Calculated properties

## orthorhombic Ag4InGaAl2S8 (Amm2, No. 38)
DFT (PBEsol) results
median photon energy hν for optical transitions: 5.487 eV

## trigonal Cd3ZnSeTe3 (P3m1, No. 156)
HSE06+BSE results
median photon energy hν for optical transitions: 3.944 eV